[r²SCAN+rVV10] D019 MoCo3, Mn-on-Mo substitution (MnMo), 1 in every 6 substituted: mean density of states in a window of roughly ±0.4 eV centred on EF = 0.892 states/eV per atom, spin polarization around the Fermi energy = -16.80 %, cell spin magnetic moment = 14.57 μ_B, maximum atom-resolved spin moment = 3.449 μ_B
[PBEsol] B2 CoGa, Si-on-Ga substitution (SiGa), 1 in every 16 substituted: mean density of states in a window of roughly ±0.4 eV centred on EF = 0.608 states/eV per atom, spin polarization around the Fermi energy = 9.77 %, cell spin magnetic moment = 2.371 μ_B, maximum atom-resolved spin moment = 0.181 μ_B
[r²SCAN+rVV10] Pt2 S2 Se4 Ta1 [P3m1, No. 156], neutral Se vacancy (VSe) (site 1 of 4), 36-atom simulation cell: mean density of states in a window of roughly ±0.4 eV centred on EF = 0.327 states/eV per atom
[r²SCAN+D3(BJ)-ATM] C1 In2 Ti4 [I41/amd, No. 141], Mo-on-Ti substitution (MoTi) (13-fold site), 1 in every 16 substituted: mean density of states in a window of roughly ±0.4 eV centred on EF = 0.678 states/eV per atom
[PBEsol] Pd2 Si1 [P4/nmm, No. 129], neutral Pd vacancy (VPd) (9-fold site), 24-atom simulation cell: mean density of states in a window of roughly ±0.4 eV centred on EF = 0.214 states/eV per atom
[r²SCAN] Ge1 Ir1 Ni2 [P4/mmm, No. 123], neutral H at an interstitial site (H_i), 32-atom simulation cell: mean density of states in a window of roughly ±0.4 eV centred on EF = 0.722 states/eV per atom
[r²SCAN] Al7 La4 Ni1 Pd6 Pt2 [Amm2, No. 38], intermediate pair configuration: mean density of states in a window of roughly ±0.4 eV centred on EF = 0.673 states/eV per atom, E_int of the pair (< 0 for attraction) = -0.054 eV
[HSE06] Cu2 Ge4 Hf1 Ti1 [P4mm, No. 99]: mean density of states in a window of roughly ±0.4 eV centred on EF = 0.336 states/eV per atom
[OFR2] C4 Si3 [Imm2, No. 44]: mean density of states in a window of roughly ±0.4 eV centred on EF = 0.110 states/eV per atom
[r²SCAN-L] Zr5TaAsN5 [P1], middle pair: mean density of states in a window of roughly ±0.4 eV centred on EF = 0.340 states/eV per atom
[r²SCAN+SOC] Rh2Al3 [P-3m1], neutral Al vacancy (6-fold site), 30-atom cell: mean density of states in a window of roughly ±0.4 eV centred on EF = 0.485 states/eV per atom
[optB86b-vdW] B4 Ga1 P5 [R3m, No. 160]: mean density of states in a window of roughly ±0.4 eV centred on EF = 0.089 states/eV per atom
[r²SCAN] Hf2 N2 Zr1 [R3m, No. 160], neutral Hf vacancy (VHf) (site 1 of 2), 35-atom simulation cell (remark: doubtful: the average over energy may be far from the value at the Fermi level itself, and can even change the other way): mean density of states in a window of roughly ±0.4 eV centred on EF = 0.515 states/eV per atom
[SOGGA] Ca6 Pd5 [C2/m, No. 12], Pt-on-Pd substitution (PtPd) (site 1 of 3), 1 in every 15 substituted: mean density of states in a window of roughly ±0.4 eV centred on EF = 0.386 states/eV per atom
[r²SCAN] Zr5Ga2Sb [Fmmm], neutral Ga-on-Sb antisite, 32-atom cell: mean density of states in a window of roughly ±0.4 eV centred on EF = 1.084 states/eV per atom
[AM05] Cu2HfP2 [C2/m]: mean density of states in a window of roughly ±0.4 eV centred on EF = 0.157 states/eV per atom
[PBEsol] Ti4Cu2O [Fd-3m], Ir substituting for Cu, 1 in 8: mean density of states in a window of roughly ±0.4 eV centred on EF = 0.893 states/eV per atom, cell spin magnetic moment = 0.000 μ_B, maximum atom-resolved spin moment = 0.000 μ_B
[PBEsol] Ti2Pt9In [P4/mmm], neutral Ti vacancy, 24-atom cell: mean density of states in a window of roughly ±0.4 eV centred on EF = 0.620 states/eV per atom
[r²SCAN] MoCu2Ru2Ni3 [Pmm2]: mean density of states in a window of roughly ±0.4 eV centred on EF = 1.062 states/eV per atom, VRH shear modulus G = 72.14 GPa, aggregate Young's modulus Y (VRH) = 196.2 GPa, energy of mixing ΔE_mix (reference states: MoRu4Ni3 and MoCu4Ni3, both in space group Pmm2) = 36.91 meV per atom, Poisson's ratio νH in the Hill approximation = 0.360, longitudinal acoustic velocity (polycrystalline average) = 5.694 km/s
[SOGGA11] zeta′-Au5Sn: mean density of states in a window of roughly ±0.4 eV centred on EF = 0.285 states/eV per atom
[PBEsol] CaNb2Ir2 [I4/mmm], neutral Nb vacancy, 25-atom cell: mean density of states in a window of roughly ±0.4 eV centred on EF = 0.576 states/eV per atom
[LDA] C1 V2 [P-3m1, No. 164], O-on-C substitution (O_C), 1 in every 9 substituted: mean density of states in a window of roughly ±0.4 eV centred on EF = 0.597 states/eV per atom
[LDA] CaMnNiP2 [I-4m2]: mean density of states in a window of roughly ±0.4 eV centred on EF = 0.664 states/eV per atom
[PBEsol] Ca2 Zn3 [P4/mbm, No. 127]: mean density of states in a window of roughly ±0.4 eV centred on EF = 0.722 states/eV per atom
[v2-sregTM] TiIrSi [Pnma], neutral Ti vacancy, 24-atom cell (remark: doubtful: the average over energy may be far from the value at the Fermi level itself, and can even change the other way): mean density of states in a window of roughly ±0.4 eV centred on EF = 0.601 states/eV per atom
[r²SCAN] Ir1 Ru2 Sc3 [P4/mmm, No. 123], neutral Ir-on-Sc antisite (IrSc) (next to 8 Ru), 24-atom simulation cell: mean density of states in a window of roughly ±0.4 eV centred on EF = 0.524 states/eV per atom
[vdW-DF2] Y2Ni3Cu [P63/mmc], neutral Ni vacancy, 36-atom cell: mean density of states in a window of roughly ±0.4 eV centred on EF = 0.625 states/eV per atom
[rVV10] Hf1 Pt1 Te8 Zr2 [P3m1, No. 156], Sb-on-Te substitution (SbTe) (site 3 of 8), 1 in every 32 substituted: mean density of states in a window of roughly ±0.4 eV centred on EF = 0.311 states/eV per atom
[PBEsol] rock-salt GaTe, B-on-Te substitution (BTe), 3.7% B doping: mean density of states in a window of roughly ±0.4 eV centred on EF = 0.376 states/eV per atom
[HSE06+D3(BJ)] Hf1 Te2 [P63mc, No. 186], neutral O at an interstitial site (O_i), 24-atom simulation cell: mean density of states in a window of roughly ±0.4 eV centred on EF = 0.075 states/eV per atom
[LDA] Ga1 Ti3 Zn2 [C2/m, No. 12]: mean density of states in a window of roughly ±0.4 eV centred on EF = 0.908 states/eV per atom
[GAM] Ag6 Al1 Mg1 [P4/mmm, No. 123], neutral Mg-on-Al antisite (MgAl), 32-atom simulation cell: mean density of states in a window of roughly ±0.4 eV centred on EF = 0.282 states/eV per atom